Calculated properties

cesium arsenate (space group P63), constrained to the Tl3AsO4 lattice / HSE06 / calculated band gap: 4.06 eV
V2MoTe6 (space group C2/m) / r²SCAN+rVV10 / volume: 25.3 Å³/atom
monoclinic scheelite VBiO4 / M06-SX / calculated smallest direct gap: 4.018 eV
Fe3PtMn2 (space group Cmmm), constrained to the Fe3PtPd2 lattice / optB88-vdW / net moment: 2.41 μB/atom
Pt7Ag (space group Fm-3m), constrained to the Pt7Ni lattice / HSE06 / lowest optical phonon at the zone centre (negative if imaginary): 94.41 cm⁻¹
SrLaFe2O6 (space group Fm-3m) / SevenNet-l3i5 (machine-learned potential) / bulk modulus: 106 GPa
Ag4Al3 (space group Immm), biaxially strained by -2% in the (001) plane / r²SCAN / lowest optical phonon at the zone centre (negative if imaginary): 61.26 cm⁻¹
SrLaRu2Ge2 (space group P4mm) / LAK / energy of formation: -0.63 eV/atom
TaNiSi (space group F-43m), at a pressure of 15 GPa / r²SCAN (remark: doubtful) / phonon-limited resistivity at 300 K: 74.0 μΩ cm
K3Ga3S3Te2Se (space group P31m), constrained to the Tl3Ga3S3Te2Se lattice / r²SCAN+D3(BJ) (remark: doubtful: a control may not isolate what it is meant to, or may not be quite as described) / calculated smallest direct gap: 0.831 eV
Y2GaCu3O6 (space group C2/m) / SCAN+rVV10 / volume: 13.7 Å³/atom
Ca2AsPS6 (space group R3), biaxially strained by +1% in the (0001) plane / rVV10 / energy relative to the unstrained cell: 1.279 meV/atom / mean in-plane stress, positive in tension: 0.835 GPa